Computed values

transition-state theory on r2SCAN+rVV10 predicts that the reaction Ru(PhEt)(Et-chd) → Ru(PhEt)* + Et-chd (Ru(PhEt)(Et-chd) = (1-ethyl-1,4-cyclohexadiene)(ethylbenzene)ruthenium) at a full inhibitor layer of (dimethylamino)trimethylsilane (bound by SiMe3(NMe2) + H* → SiC3H9* + C2H7N; 2.8 per nm²), less one molecule per cell, on a-SiO2 with a surface OH coverage of 4.1 per nm² (supercell area 1.45 nm², p_gas = 10 Pa) (remark: not checked against measurements; from a constrained structure, not a true saddle; one patch of a glass that a learned potential made; the constraint may raise the top; the slab has a lower form; the top is only rough; with estimated vibrations) has a log10(ν / s⁻¹) of the reaction out of the adsorbed state at 250 °C of 13.1 and a lg(k/s⁻¹) for the reaction starting from the adsorbed state, 250 °C of -17.9.
transition-state theory on r2SCAN+rVV10 gives the reaction Hf(OtBu)4 → Hf(OtBu)3* + OtBu* (Hf(OtBu)4 = tetrakis(tert-butoxo)hafnium) at a full inhibitor layer of butylphosphonic acid (bound by BuPO3H2 → PC4H10O3* + ½ H2; 5.7 per nm²), less one molecule per cell, on bare Ru(0001) (1.57 nm² cell, gas at 10 Pa) (remark: not checked against measurements; a surface atom is drawn up, over an unknown barrier; from a constrained structure, not a true saddle; the reference layer relaxed to a lower form; with estimated vibrations) a log10(ν / s⁻¹) of the reaction out of the adsorbed state at 250 °C of 11.8 and a lg(k/s⁻¹) for the reaction starting from the adsorbed state, 250 °C of -61.3.
transition-state theory on r2SCAN+rVV10 gives the reaction O-H* + HfCp2Cl2 → O-Hf(C5H5)2Cl* + HCl (HfCp2Cl2 = dichlorobis(cyclopentadienyl)hafnium) at a full inhibitor layer of butanethiol (bound by BuSH + OH* → C4H9S* + H2O; 3.3 per nm²) on amorphous HfO2 with 6.7 OH per nm² (1.19 nm² cell, gas at 10 Pa) (remark: not checked against measurements; from a constrained structure, not a true saddle; one patch of a glass that a learned potential made; the products lie above the transition state; the top may be a constrained point on the way into the layer; with estimated vibrations) a log10(ν / s⁻¹) of the reaction out of the adsorbed state at 250 °C of 11.4 and a lg(k/s⁻¹) for the reaction starting from the adsorbed state, 250 °C of -4.4.
transition-state theory on r2SCAN+rVV10 predicts that the reaction [C2H3O2]* + HfCp2Me2 → Me* + [C2H3O2]Hf(C5H5)2Me (HfCp2Me2 = bis(cyclopentadienyl)dimethylhafnium) at a full inhibitor layer of acetic acid (bound by AcOH + NH2* → C2H3O2* + NH3; 4.3 per nm²), less one molecule per cell, on amorphous Si3N4, surface groups: 4.3 NH2/nm² + 4.3 NH/nm² (supercell area 1.16 nm², p_gas = 10 Pa) (remark: not checked against measurements; its edge-sharing tetrahedra may be unusually reactive; one patch of a glass that a learned potential made; the slab has a lower form; with estimated vibrations) has a log10(ν / s⁻¹) of the reaction out of the adsorbed state at 250 °C of 10.6 and a lg(k/s⁻¹) for the reaction starting from the adsorbed state, 250 °C of -10.5.
transition-state theory on r2SCAN+rVV10 gives the reaction [C5H4N]* + Ru(EtCp)(dmpd) → dmpd* + [C5H4N]Ru(EtCp)* (Ru(EtCp)(dmpd) = (2,4-dimethylpentadienyl)(ethylcyclopentadienyl)ruthenium) at a full inhibitor layer of pyridine (bound by pyridine → C5H4N* + ½ H2; 4.5 per nm²), less one molecule per cell, on pristine TiN(100) (supercell area 1.78 nm², p_gas = 10 Pa) (remark: not checked against measurements; a structure isn't fully relaxed; from a constrained structure, not a true saddle; its electronic state is in doubt; with estimated vibrations) a log10(ν / s⁻¹) of the reaction out of the adsorbed state at 250 °C of 13.6 and a lg(k/s⁻¹) for the reaction starting from the adsorbed state, 250 °C of -52.3.
transition-state theory on r2SCAN+rVV10 predicts that the reaction Hf(OtBu)4 → C16H35HfO4* + H* (by C-H scission; Hf(OtBu)4 = tetrakis(tert-butoxo)hafnium) at a full inhibitor layer of ethanol (bound by EtOH → C2H5O* + ½ H2; 4.7 per nm²), less one molecule per cell, on bare Cu(111) surface (supercell area 1.48 nm², p_gas = 10 Pa) (remark: not checked against measurements; the inhibitors move aside, over an unknown barrier; with estimated vibrations) has a log10(ν / s⁻¹) of the reaction out of the adsorbed state at 250 °C of 11.6 and a lg(k/s⁻¹) for the reaction starting from the adsorbed state, 250 °C of -1.7.
transition-state theory on r2SCAN+rVV10 gives the reaction Mo(CO)6 → Mo(CO)5* + CO at a full inhibitor layer of isopropanol (bound by iPrOH + OH* → C3H7O* + H2O; 3.6 per nm²), less one molecule per cell, on amorphous Al2O3 with 7.2 OH per nm² (1.11 nm² cell, gas at 10 Pa) (remark: not checked against measurements; one patch of a glass that a learned potential made; the slab has a lower form; with estimated vibrations) a log10(ν / s⁻¹) of the reaction out of the adsorbed state at 250 °C of 12.5 and a lg(k/s⁻¹) for the reaction starting from the adsorbed state, 250 °C of -3.2.
transition-state theory on r2SCAN+rVV10 gives the reaction [C2H3O2]* + HfCp(NMe2)3 → NMe2* + [C2H3O2]Hf(C5H5)(NMe2)2* (HfCp(NMe2)3 = (cyclopentadienyl)tris(dimethylamido)hafnium) at a full inhibitor layer of acetic acid (bound by AcOH → C2H3O2* + ½ H2; 7.4 per nm²), less one molecule per cell, on bare W(110) surface (supercell area 1.48 nm², p_gas = 10 Pa) (remark: not checked against measurements; from a constrained structure, not a true saddle; with estimated vibrations) a log10(ν / s⁻¹) of the reaction out of the adsorbed state at 250 °C of 8.2 and a lg(k/s⁻¹) for the reaction starting from the adsorbed state, 250 °C of -51.4.